Computed values

TiPd₂Cu [I4/mmm] | HISS+SOC | average volume per atom 14.0 Å3/atom